Crystal  System  Functional  Remark  Alloy formation energy referenced to the corresponding CrSBr and CoSBr sheets [meV atom⁻¹]
Br4 Co3 Cr1 S4  two-dimensional (2D) nanosheet  PBEsol  doubtful: it includes the strain energy of another functional's geometry  28.36